Relaxed structures from a DFT study of EtSH adsorbed on fluorinated bixbyite Y2O3(111), with 9.3 F per nm²

They can include metastable forms and reference structures, such as a clean host or a free molecule. Learned potentials proposed many of the starting structures, and made any amorphous part.

A slab (C2F18H6O63SY48), relaxed in r2SCAN+rVV10 with the first 40 atoms held:
138
Lattice="14.9658 0 0 -7.4829 12.9608 0 0 0 29" pbc="T T F"
O -0.028 6.558 5
O -1.793 9.699 5
O 1.81 9.658 5.001
O 3.585 6.307 5.317
O -3.818 6.697 5.316
O 0.222 12.912 5.317
O 9.199 3.11 5.449
O 7.665 6.412 5.45
O 10.955 0.029 5.457
O 5.573 3.434 5.451
O 2.027 3.454 5.459
O 9.457 9.473 5.458
Y 7.277 2.026 5.811
Y 9.565 5.29 5.811
Y 5.596 5.64 5.811
Y -0.003 8.639 5.75
Y -1.866 5.791 5.893
Y 3.393 8.45 5.894
Y -1.538 11.675 5.894
Y 11.103 2.109 6.04
Y 3.754 2.286 6.041
Y 1.62 5.535 6.039
Y 7.582 8.562 6.041
Y -3.504 8.785 6.039
Y 1.873 11.597 6.039
Y 0.318 2.337 6.259
Y -5.621 11.512 6.259
Y 5.294 12.068 6.259
O 1.976 0.774 6.368
O 13.301 1.325 6.368
O 7.161 10.857 6.368
O 5.379 0.816 6.641
O 11.563 4.25 6.64
O 5.496 7.889 6.642
O -0.355 4.382 6.806
O 3.86 10.463 6.805
O -3.515 11.072 6.805
O -1.696 7.598 7.076
O 1.743 7.694 7.076
O -0.058 10.624 7.076
O 7.551 2.28 7.986
O 5.679 5.307 7.972
O 9.225 5.394 7.981
O 11.057 1.89 8.207
O 3.578 2.444 8.213
O 7.793 8.618 8.211
O 1.983 5.157 8.348
O -4.043 8.646 8.347
O 2.048 12.114 8.342
O 0.323 2.217 8.428
O -5.743 11.555 8.418
O 5.407 12.132 8.423
Y 2.067 0.861 8.844
Y 11.04 4.177 8.834
Y 5.818 7.45 8.819
Y 5.592 1.317 8.904
Y 13.177 1.352 8.865
Y 7.2 10.739 8.854
Y 0.007 4.377 9.002
Y -3.712 10.755 8.994
Y 3.692 10.795 9.004
Y 9.129 1.184 9.127
Y 3.94 4.464 9.126
Y 9.359 7.296 9.129
Y 7.483 4.311 9.154
Y 1.858 7.304 9.198
Y -2.105 7.7 9.191
Y 0.236 10.918 9.189
O -3.504 12.891 9.611
F -0.002 0.006 9.699
O -1.966 3.466 9.682
O -0.194 6.564 9.685
O 1.925 9.538 9.709
O 5.449 9.507 9.668
O -1.734 9.841 9.685
O 7.261 0.039 9.758
O 11.286 6.228 9.83
O 3.918 6.671 9.831
O 5.681 3.283 9.904
O 9.341 3.309 9.955
O 7.417 6.413 9.964
O 1.934 1.196 11.139
O 7.596 10.675 11.149
O 12.92 0.99 11.162
O 0.191 4.28 11.285
O -3.928 10.685 11.312
O 3.773 11.027 11.324
O 9.453 0.947 11.392
O 3.559 4.268 11.366
O 9.381 7.711 11.377
O 1.82 7.456 11.514
O -1.958 7.651 11.51
O 0.084 10.828 11.488
O 5.57 1.133 11.583
F 11.197 4.289 11.65
F 5.66 7.569 11.643
O 7.475 4.282 11.696
Y 3.739 0.009 11.813
Y 5.624 9.826 11.822
Y 0.014 0.121 11.908
Y -1.72 3.146 11.894
Y -0.074 6.467 11.932
Y -1.849 9.791 11.934
Y 7.421 0.009 11.984
Y 5.52 3.24 12.049
Y 3.644 6.404 12.019
Y -3.744 6.559 12.02
Y 1.903 9.698 11.952
Y 9.295 3.138 12.091
Y 7.555 6.425 12.092
Y 9.309 9.756 12.244
Y 11.232 0.014 12.328
Y 1.76 3.139 12.316
O -0.083 2.042 12.921
F -1.841 5.309 12.94
F 3.81 8.732 12.924
F -0.009 8.653 13.032
F -1.995 11.821 12.992
F 5.832 11.833 13.005
F -5.707 11.992 13.023
F 11.297 2.232 13.09
F 5.483 5.457 13.086
F 9.432 5.511 13.108
F 7.432 8.697 13.133
F 7.643 2.002 13.186
F 3.622 2.121 13.191
F 1.852 5.334 13.226
F -3.837 8.655 13.226
F 1.936 11.771 13.198
H 13.627 0.752 14.805
H 12.263 2.829 15.248
S 11.355 0.063 15.301
H 4.245 11.738 15.41
C 12.978 0.834 15.677
C 12.772 2.291 16.048
H -1.223 2.762 16.207
H 13.417 0.274 16.502
H 12.181 2.391 16.96

A slab (C2F18H6O63SY48), relaxed in r2SCAN+rVV10 with the first 40 atoms held:
138
Lattice="14.9658 0 0 -7.4829 12.9608 0 0 0 29" pbc="T T F"
O -0.028 6.558 5
O -1.793 9.699 5
O 1.81 9.658 5.001
O 3.585 6.307 5.317
O -3.818 6.697 5.316
O 0.222 12.912 5.317
O 9.199 3.11 5.449
O 7.665 6.412 5.45
O 10.955 0.029 5.457
O 5.573 3.434 5.451
O 2.027 3.454 5.459
O 9.457 9.473 5.458
Y 7.277 2.026 5.811
Y 9.565 5.29 5.811
Y 5.596 5.64 5.811
Y -0.003 8.639 5.75
Y -1.866 5.791 5.893
Y 3.393 8.45 5.894
Y -1.538 11.675 5.894
Y 11.103 2.109 6.04
Y 3.754 2.286 6.041
Y 1.62 5.535 6.039
Y 7.582 8.562 6.041
Y -3.504 8.785 6.039
Y 1.873 11.597 6.039
Y 0.318 2.337 6.259
Y -5.621 11.512 6.259
Y 5.294 12.068 6.259
O 1.976 0.774 6.368
O 13.301 1.325 6.368
O 7.161 10.857 6.368
O 5.379 0.816 6.641
O 11.563 4.25 6.64
O 5.496 7.889 6.642
O -0.355 4.382 6.806
O 3.86 10.463 6.805
O -3.515 11.072 6.805
O -1.696 7.598 7.076
O 1.743 7.694 7.076
O -0.058 10.624 7.076
O 7.552 2.28 7.986
O 5.68 5.307 7.972
O 9.225 5.394 7.981
O 11.057 1.89 8.207
O 3.578 2.444 8.213
O 7.793 8.619 8.211
O 1.983 5.157 8.348
O -4.043 8.646 8.347
O 2.048 12.115 8.342
O 0.322 2.217 8.428
O -5.743 11.555 8.418
O 5.407 12.133 8.423
Y 2.067 0.861 8.844
Y 11.04 4.177 8.833
Y 5.818 7.45 8.819
Y 5.592 1.317 8.904
Y 13.177 1.353 8.866
Y 7.2 10.74 8.855
Y 0.007 4.377 9.002
Y -3.713 10.755 8.994
Y 3.692 10.796 9.004
Y 9.129 1.185 9.127
Y 3.941 4.464 9.125
Y 9.359 7.296 9.129
Y 7.484 4.311 9.154
Y 1.858 7.304 9.198
Y -2.106 7.7 9.191
Y 0.235 10.918 9.189
O -3.503 12.892 9.611
F -0.003 0.007 9.7
O -1.967 3.466 9.683
O -0.194 6.565 9.685
O 1.925 9.539 9.709
O 5.449 9.507 9.669
O -1.735 9.841 9.683
O 7.262 0.04 9.758
O 11.286 6.227 9.831
O 3.918 6.672 9.83
O 5.682 3.283 9.904
O 9.341 3.31 9.955
O 7.417 6.413 9.964
O 1.935 1.195 11.139
O 12.918 0.992 11.164
O 7.595 10.676 11.15
O 0.19 4.28 11.285
O -3.928 10.685 11.312
O 3.775 11.028 11.325
O 9.454 0.949 11.392
O 3.56 4.269 11.366
O 9.381 7.711 11.377
O 1.82 7.456 11.513
O -1.959 7.651 11.51
O 0.082 10.827 11.486
O 5.572 1.133 11.585
F 5.661 7.57 11.643
O 7.475 4.282 11.698
F 11.197 4.287 11.651
Y 3.74 0.009 11.813
Y 5.624 9.827 11.823
Y 0.014 0.121 11.909
Y -1.722 3.147 11.895
Y -0.074 6.468 11.932
Y -1.849 9.791 11.933
Y 7.423 0.007 11.985
Y 5.52 3.24 12.049
Y 3.644 6.404 12.019
Y -3.744 6.559 12.02
Y 1.903 9.698 11.952
Y 9.296 3.138 12.092
Y 7.555 6.425 12.093
Y 9.309 9.756 12.244
Y 11.23 0.015 12.329
Y 1.761 3.14 12.315
O -0.081 2.043 12.919
F -1.841 5.311 12.939
F 3.81 8.732 12.922
F -0.009 8.654 13.031
F -1.994 11.821 12.992
F 5.835 11.835 13.011
F -5.707 11.992 13.024
F 11.295 2.233 13.103
F 5.483 5.458 13.086
F 9.433 5.512 13.108
F 7.432 8.698 13.134
F 7.646 2 13.188
F 3.622 2.122 13.191
F 1.852 5.334 13.226
F -3.838 8.655 13.226
F 1.928 11.772 13.188
H 13.51 1.046 14.748
S 11.361 0.066 15.297
H 4.474 11.826 15.411
C 12.842 1.091 15.61
H 12.441 2.105 15.651
H 6.468 12.663 16.84
C 13.557 0.719 16.893
H -0.567 1.395 17.053
H 12.891 0.782 17.754

A slab (C2F18H6O63SY48), relaxed in r2SCAN+rVV10 with the first 40 atoms held:
138
Lattice="14.9658 0 0 -7.4829 12.9608 0 0 0 29" pbc="T T F"
O -0.028 6.558 5
O -1.793 9.699 5
O 1.81 9.658 5.001
O 3.585 6.307 5.317
O -3.818 6.697 5.316
O 0.222 12.912 5.317
O 9.199 3.11 5.449
O 7.665 6.412 5.45
O 10.955 0.029 5.457
O 5.573 3.434 5.451
O 2.027 3.454 5.459
O 9.457 9.473 5.458
Y 7.277 2.026 5.811
Y 9.565 5.29 5.811
Y 5.596 5.64 5.811
Y -0.003 8.639 5.75
Y -1.866 5.791 5.893
Y 3.393 8.45 5.894
Y -1.538 11.675 5.894
Y 11.103 2.109 6.04
Y 3.754 2.286 6.041
Y 1.62 5.535 6.039
Y 7.582 8.562 6.041
Y -3.504 8.785 6.039
Y 1.873 11.597 6.039
Y 0.318 2.337 6.259
Y -5.621 11.512 6.259
Y 5.294 12.068 6.259
O 1.976 0.774 6.368
O 13.301 1.325 6.368
O 7.161 10.857 6.368
O 5.379 0.816 6.641
O 11.563 4.25 6.64
O 5.496 7.889 6.642
O -0.355 4.382 6.806
O 3.86 10.463 6.805
O -3.515 11.072 6.805
O -1.696 7.598 7.076
O 1.743 7.694 7.076
O -0.058 10.624 7.076
O 7.553 2.279 7.986
O 5.681 5.307 7.972
O 9.225 5.392 7.982
O 11.056 1.89 8.207
O 3.578 2.444 8.213
O 7.793 8.618 8.211
O 1.983 5.157 8.347
O -4.044 8.647 8.346
O 2.048 12.114 8.343
O 0.322 2.216 8.428
O -5.744 11.556 8.419
O 5.407 12.132 8.423
Y 2.066 0.861 8.846
Y 11.04 4.176 8.835
Y 5.819 7.449 8.819
Y 5.591 1.317 8.903
Y 13.177 1.352 8.867
Y 7.201 10.741 8.856
Y 0.006 4.377 9.002
Y -3.713 10.756 8.994
Y 3.693 10.794 9.003
Y 9.13 1.184 9.129
Y 3.941 4.464 9.124
Y 9.36 7.296 9.129
Y 7.485 4.31 9.154
Y 1.856 7.302 9.196
Y -2.106 7.701 9.191
Y 0.235 10.919 9.188
O -3.503 12.892 9.612
F -0.002 0.006 9.705
O -1.966 3.466 9.683
O -0.196 6.565 9.682
O 1.923 9.538 9.706
O 5.449 9.507 9.669
O -1.735 9.844 9.684
O 7.261 0.04 9.758
O 11.286 6.229 9.83
O 3.918 6.672 9.828
O 5.683 3.283 9.903
O 9.341 3.306 9.959
O 7.418 6.41 9.965
O 1.936 1.197 11.14
O 12.916 0.988 11.158
O 7.594 10.674 11.152
O 0.193 4.286 11.284
O -3.928 10.686 11.313
O 3.77 11.02 11.328
O 9.455 0.94 11.398
O 3.561 4.269 11.363
O 9.38 7.712 11.378
O 1.817 7.455 11.509
O -1.958 7.655 11.509
O 0.084 10.829 11.488
O 5.57 1.134 11.584
F 11.192 4.293 11.645
F 5.664 7.569 11.64
O 7.477 4.279 11.702
Y 3.737 0.011 11.813
Y 5.628 9.826 11.822
Y 0.009 0.127 11.918
Y -1.723 3.146 11.897
Y -0.076 6.467 11.929
Y 1.9 9.693 11.946
Y -1.85 9.793 11.933
Y 7.418 0.01 11.982
Y 5.518 3.241 12.048
Y 3.644 6.404 12.015
Y -3.743 6.56 12.02
Y 9.299 3.135 12.096
Y 7.556 6.423 12.093
Y 9.309 9.757 12.245
Y 11.236 0.009 12.327
Y 1.76 3.142 12.316
O -0.082 2.049 12.911
F -1.844 5.314 12.933
F 3.805 8.713 12.913
F -0.007 8.657 13.036
F -1.993 11.822 12.995
F 5.821 11.846 13.004
F -5.707 11.992 13.023
F 11.317 2.237 13.08
F 5.482 5.459 13.085
F 9.433 5.515 13.108
F 7.43 8.7 13.139
F 7.649 1.994 13.191
F 3.624 2.126 13.191
F 1.857 5.337 13.226
F -3.836 8.658 13.227
F 1.938 11.751 13.219
H 4.191 10.332 14.65
S 11.13 0.317 15.286
H 12.423 0.57 15.559
C 4.42 10.599 15.681
H 5.466 10.903 15.735
H 2.45 11.423 16.015
C 3.495 11.694 16.17
H 4.29 9.702 16.291
H 3.632 11.9 17.232

A slab (C2F18H6O63SY48), relaxed in r2SCAN+rVV10 with the first 40 atoms held:
138
Lattice="14.9658 0 0 -7.4829 12.9608 0 0 0 29" pbc="T T F"
O -0.028 6.558 5
O -1.793 9.699 5
O 1.81 9.658 5.001
O 3.585 6.307 5.317
O -3.818 6.697 5.316
O 0.222 12.912 5.317
O 9.199 3.11 5.449
O 7.665 6.412 5.45
O 10.955 0.029 5.457
O 5.573 3.434 5.451
O 2.027 3.454 5.459
O 9.457 9.473 5.458
Y 7.277 2.026 5.811
Y 9.565 5.29 5.811
Y 5.596 5.64 5.811
Y -0.003 8.639 5.75
Y -1.866 5.791 5.893
Y 3.393 8.45 5.894
Y -1.538 11.675 5.894
Y 11.103 2.109 6.04
Y 3.754 2.286 6.041
Y 1.62 5.535 6.039
Y 7.582 8.562 6.041
Y -3.504 8.785 6.039
Y 1.873 11.597 6.039
Y 0.318 2.337 6.259
Y -5.621 11.512 6.259
Y 5.294 12.068 6.259
O 1.976 0.774 6.368
O 13.301 1.325 6.368
O 7.161 10.857 6.368
O 5.379 0.816 6.641
O 11.563 4.25 6.64
O 5.496 7.889 6.642
O -0.355 4.382 6.806
O 3.86 10.463 6.805
O -3.515 11.072 6.805
O -1.696 7.598 7.076
O 1.743 7.694 7.076
O -0.058 10.624 7.076
O 7.552 2.281 7.986
O 5.68 5.307 7.972
O 9.225 5.393 7.982
O 11.057 1.89 8.207
O 3.578 2.444 8.213
O 7.793 8.618 8.211
O 1.983 5.157 8.348
O -4.043 8.646 8.347
O 2.048 12.115 8.342
O 0.322 2.216 8.428
O -5.744 11.556 8.418
O 5.407 12.133 8.423
Y 2.066 0.861 8.846
Y 11.041 4.177 8.835
Y 5.818 7.449 8.818
Y 5.591 1.317 8.903
Y 13.178 1.353 8.867
Y 7.201 10.74 8.855
Y 0.006 4.377 9.004
Y -3.713 10.755 8.994
Y 3.692 10.795 9.002
Y 9.129 1.185 9.127
Y 3.941 4.464 9.125
Y 9.359 7.296 9.13
Y 7.485 4.311 9.155
Y 1.858 7.303 9.197
Y -2.105 7.7 9.191
Y 0.235 10.919 9.188
O -3.504 12.892 9.611
F -0.002 0.006 9.705
O -1.967 3.466 9.685
O -0.194 6.566 9.684
O 1.924 9.538 9.706
O 5.448 9.506 9.666
O -1.735 9.843 9.684
O 7.26 0.04 9.756
O 11.287 6.228 9.832
O 3.919 6.671 9.83
O 5.682 3.283 9.904
O 9.341 3.309 9.957
O 7.416 6.413 9.966
O 1.936 1.196 11.14
O 7.596 10.67 11.148
O 12.918 0.989 11.162
O 0.192 4.285 11.286
O -3.927 10.685 11.313
O 3.772 11.024 11.323
O 9.452 0.945 11.392
O 3.561 4.27 11.366
O 9.38 7.711 11.378
O 1.822 7.458 11.513
O -1.957 7.654 11.51
O 0.085 10.828 11.487
O 5.57 1.134 11.583
F 5.659 7.569 11.646
O 7.476 4.281 11.7
F 11.195 4.289 11.653
Y 3.738 0.01 11.813
Y 5.625 9.824 11.817
Y 0.013 0.126 11.918
Y -1.722 3.146 11.901
Y -0.074 6.468 11.931
Y 1.904 9.697 11.947
Y -1.849 9.792 11.933
Y 7.42 0.009 11.982
Y 5.52 3.24 12.049
Y 3.644 6.403 12.019
Y -3.743 6.559 12.021
Y 9.297 3.136 12.095
Y 7.556 6.423 12.094
Y 9.309 9.756 12.244
Y 11.234 0.016 12.32
Y 1.76 3.141 12.317
O -0.081 2.046 12.913
F -1.841 5.314 12.935
F 3.81 8.737 12.934
F -0.006 8.657 13.036
F -1.993 11.822 12.994
F 5.832 11.827 13.004
F -5.707 11.991 13.023
F 11.3 2.228 13.094
F 5.483 5.458 13.088
F 9.432 5.515 13.108
F 7.429 8.7 13.138
F 7.645 1.997 13.188
F 3.624 2.124 13.191
F 1.856 5.337 13.227
F -3.836 8.657 13.227
F 1.931 11.766 13.205
H 4.718 10.8 14.981
S 11.327 0.055 15.274
H 12.62 0.403 15.42
H 3.028 10.841 15.482
C 4.02 11.248 15.688
C 4.443 11.009 17.123
H 4.487 9.936 17.322
H 5.431 11.428 17.316
H 3.739 11.461 17.822

A slab (C2F18H6O63SY48), relaxed in r2SCAN+rVV10 with the first 40 atoms held:
138
Lattice="14.9658 0 0 -7.4829 12.9608 0 0 0 29" pbc="T T F"
O -0.028 6.558 5
O -1.793 9.699 5
O 1.81 9.658 5.001
O 3.585 6.307 5.317
O -3.818 6.697 5.316
O 0.222 12.912 5.317
O 9.199 3.11 5.449
O 7.665 6.412 5.45
O 10.955 0.029 5.457
O 5.573 3.434 5.451
O 2.027 3.454 5.459
O 9.457 9.473 5.458
Y 7.277 2.026 5.811
Y 9.565 5.29 5.811
Y 5.596 5.64 5.811
Y -0.003 8.639 5.75
Y -1.866 5.791 5.893
Y 3.393 8.45 5.894
Y -1.538 11.675 5.894
Y 11.103 2.109 6.04
Y 3.754 2.286 6.041
Y 1.62 5.535 6.039
Y 7.582 8.562 6.041
Y -3.504 8.785 6.039
Y 1.873 11.597 6.039
Y 0.318 2.337 6.259
Y -5.621 11.512 6.259
Y 5.294 12.068 6.259
O 1.976 0.774 6.368
O 13.301 1.325 6.368
O 7.161 10.857 6.368
O 5.379 0.816 6.641
O 11.563 4.25 6.64
O 5.496 7.889 6.642
O -0.355 4.382 6.806
O 3.86 10.463 6.805
O -3.515 11.072 6.805
O -1.696 7.598 7.076
O 1.743 7.694 7.076
O -0.058 10.624 7.076
O 7.547 2.287 7.984
O 5.682 5.31 7.972
O 9.226 5.396 7.981
O 11.057 1.89 8.206
O 3.574 2.444 8.214
O 7.795 8.622 8.215
O 1.982 5.157 8.346
O -4.04 8.642 8.348
O 2.05 12.114 8.341
O 0.319 2.214 8.429
O -5.745 11.556 8.422
O 5.41 12.132 8.426
Y 11.039 4.176 8.829
Y 5.821 7.452 8.821
Y 2.06 0.86 8.854
Y 5.586 1.321 8.903
Y 13.181 1.352 8.868
Y 7.201 10.746 8.869
Y 0.006 4.378 9.002
Y -3.711 10.752 8.994
Y 3.691 10.783 8.995
Y 9.123 1.187 9.113
Y 3.941 4.467 9.122
Y 9.36 7.296 9.133
Y 7.485 4.314 9.157
Y 1.855 7.303 9.197
Y -2.107 7.696 9.194
Y 0.237 10.918 9.189
O -3.508 12.89 9.608
F -0.002 0.005 9.733
O 7.253 0.038 9.747
O -1.969 3.472 9.683
O -0.196 6.564 9.685
O 1.918 9.534 9.705
O 5.456 9.508 9.676
O -1.726 9.84 9.686
O 11.285 6.216 9.844
O 3.917 6.675 9.826
O 5.68 3.289 9.902
O 9.345 3.313 9.959
O 7.419 6.413 9.967
O 12.92 1.004 11.154
O 1.931 1.199 11.153
O 7.58 10.694 11.189
O 0.192 4.284 11.282
O -3.922 10.669 11.302
O 3.755 11.016 11.292
O 9.441 0.946 11.363
O 3.557 4.274 11.361
O 9.385 7.714 11.378
O 1.82 7.46 11.511
O -1.96 7.653 11.51
O 0.098 10.84 11.501
O 5.568 1.141 11.573
F 5.659 7.57 11.637
O 7.476 4.277 11.701
F 11.199 4.262 11.702
Y 3.739 0.003 11.803
Y 5.614 9.828 11.834
Y -1.72 3.156 11.893
Y -0.074 6.471 11.933
Y -1.845 9.791 11.934
Y 7.412 0.019 11.973
Y 0.011 0.113 11.959
Y 5.516 3.245 12.047
Y 3.645 6.41 12.017
Y -3.743 6.558 12.029
Y 1.907 9.697 11.952
Y 9.29 3.129 12.098
Y 7.555 6.428 12.097
Y 11.225 0.01 12.257
Y 1.768 3.153 12.315
Y 9.314 9.754 12.257
O -0.088 2.069 12.917
F -1.834 5.317 12.934
F 3.808 8.73 12.912
F -0.009 8.656 13.025
F -1.997 11.827 12.982
F 5.716 11.867 12.996
F -5.641 11.996 12.984
F 11.268 2.134 13.141
F 5.482 5.458 13.079
F 9.427 5.517 13.105
F 7.435 8.679 13.123
F 7.646 1.989 13.187
F 3.633 2.137 13.194
F 1.852 5.341 13.221
F -3.833 8.655 13.229
F 2.012 11.814 13.225
H -0.475 1.105 14.68
H 2.152 0.721 14.774
H 1.047 2.951 15.313
S -0.049 0.188 15.584
C 1.623 0.906 15.71
C 1.621 2.384 16.052
H 2.642 2.773 16.074
H 2.127 0.324 16.483
H 1.157 2.566 17.022
